{"formula": "As2Ga3In2Sb3 (100) surface", "sg": "Imm2", "case": "8.6 Å film", "xc": "HISS", "conduction band minimum below the vacuum level [eV]": 3.93}
{"formula": "rubidium lithium mercury fluoride RbLiHgF6", "sg": "P312", "case": "(11-20) slab, 5.4 Å film", "xc": "DFT-HSE06", "conduction band minimum below the vacuum level [eV]": 7.20}
{"formula": "Br2Cl2Cs2Pb (100) surface", "sg": "I4/mmm", "case": "11.2 Å film", "xc": "HISS", "conduction band minimum below the vacuum level [eV]": 1.99}
{"formula": "CoAs2O6", "sg": "P-31m", "case": "(11-20) surface, 9.6 Å film", "xc": "HISS", "remark": "not the ground state", "conduction band minimum below the vacuum level [eV]": 4.60}
{"formula": "Ga3InPSb3 (010) surface", "sg": "P1", "case": "8.5 Å film", "xc": "DFT-PBEsol", "conduction band minimum below the vacuum level [eV]": 3.97}
{"formula": "IrSbTe (001) surface", "sg": "P213", "case": "6.4 Å film", "xc": "vdW-DF-cx", "conduction band minimum below the vacuum level [eV]": 4.51}
{"formula": "Cl5Cs2IrO (001) surface", "sg": "Cmcm", "case": "4.3 Å film", "xc": "DFT-HSE06", "conduction band minimum below the vacuum level [eV]": 4.51}
{"formula": "AsP5", "sg": "Cm", "case": "two-dimensional crystal, 3 layers", "xc": "sX-LDA", "remark": "doubtful", "conduction band minimum below the vacuum level [eV]": 4.46}